DFT results

| Compound | Symmetry | Case | Method | Remark | Result |
|---|---|---|---|---|---|
| amorphous In-Ga oxide (In:Ga = 1:5) | - | O atom (bonded to 3 Ga; 2.52 Å from the defect) at an O vacancy (charge 0; the missing O was bonded to 4 Ga; nearest metals Ga at 1.3 Å, Ga at 1.6 Å, Ga at 2.3 Å, Ga at 2.3 Å and Ga at 3.4 Å) | r2SCAN | not checked against measurements; a learned potential made the glass; with the core hole its sign may differ | O 1s binding energy shift without final-state effects, relative to the O average in the defect-free film -0.22 eV; O 1s binding energy shift in the initial-state approximation, relative to the same atom without the defect 0.18 eV |
| indium gallium zinc oxide | P2/m | Zn-H pair (Zn_Ga–H_i), Ga and Zn ordered in rows, charge +1, spin 1/2, about C1 symmetry, nucleus: O with 1 Ga at 1.94 Å and 2 Zn at 2.05 to 2.06 Å, with the most spin | DD-PBE0 on HSE06 geometries | - | isotropic ¹⁷O hyperfine constant A_iso -50.9 MHz; ¹⁷O anisotropic hfi parameter (A∥ − a)/2 -115 MHz; quadrupolar coupling constant χ of oxygen-17 -11.5 MHz; spin density integrated over the atom's Voronoi cell 0.746 electrons |
| the transition state of the gas-phase reaction HN(CH3)2 + Si(CH3)(OSiH3)3 → CH4 + Si(OSiH3)3(N(CH3)2) | - | singlet path; second reactant: a molecular model of a methyl; surface modeled: a low-k organosilicate | ωB97X-D3(BJ) | - | interatomic distance R(Si-N) of the incipient bond 1.84 Å; Mayer bond order between the bond-forming Si and N atoms 0.78 |
| Ti(CH3CH(CH3)O)(CH3C(CH3)O) adsorbed on Al-terminated Al3Ti(110) | - | - | rev-vdW-DF2 | this method missed its lab check; the program warned about an electronic state | ΔEf [Ti(s), CH4(g), H2O(g), H2(g) reference] 1.33 eV |